Calculated properties

In the lab, unstrained ZnTe (sphalerite, F-43m) shows a static permittivity of 9.67. Within DFT-PBE, ZnTe (F-43m) (-4.5% uniaxial strain along [110], other dimensions held) (remark: doubtful) is found to have a static dielectric constant of 11.4. Al2PAs (R3m) (-1% biaxial strain in the (0001) plane) was studied in DFT-PBEsol, where its static dielectric constant equals 10.9. tetragonal Sn$_2$ZrTiO$_4$S$_2$ (I4mm) was studied in DFT (LDA) (remark: doubtful), where its static dielectric constant equals 63.4. In experiments on Hf0.5Zr0.5O2 (alloy, mixed orthorhombic/tetragonal), the static permittivity is 61 (298 K, 10 nm ALD film, oxygen-deficient (0.1 s ozone dose), 1 kHz, zero bias, small-signal capacitance). tetragonal HfZrO$_4$ (P$\bar{4}$m2) (under biaxial strain of -2.25% in the (001) plane) was studied in DFT-PBE (remark: doubtful), where its static dielectric constant equals 49.8. double perovskite Sr$_2$MgWO$_6$ (I4/m) (under biaxial strain of -2% in the (001) plane) was studied in DFT-PBE, where its static dielectric constant equals 20.7. In experiments on unstrained ZnO (wurtzite, P63mc), the static permittivity is 8.5 (averaged). Within DFT-PBEsol, rock-salt ZnO (Fm$\bar{3}$m) (under biaxial strain of +0.8% in the (001) plane) is found to have a static dielectric constant of 28.0. rhombohedral InAl$_3$O$_6$ (R3) (under biaxial strain of -2% in the (0001) plane) was studied in DFT-PBEsol, where its static dielectric constant equals 10.9. Within DFT-PBEsol, Ca3SiS (P3m1) (remark: doubtful) is found to have a static dielectric constant of 21.5. tetragonal Cu$_2$CN$_2$ (I4/mmm) (under biaxial strain of -1.5% in the (100) plane) was studied in DFT-PBEsol, where its static dielectric constant equals 16.0. trigonal Mg$_3$SSe$_2$ (P3m1) (-0.5% uniaxial deformation along [11$\bar{2}$0]) was studied in DFT-PBE, where its static dielectric constant equals 7.1. Within DFT-PBE, trigonal InAl$_2$P$_3$ (P3m1) (+2% [1$\bar{1}$00] uniaxial strain, lateral dimensions fixed) is found to have a static dielectric constant of 11.7. Within DFT-PBEsol, trigonal AlCu$_2$GaO$_4$ (P$\bar{3}$m1) is found to have a static dielectric constant of 10.0.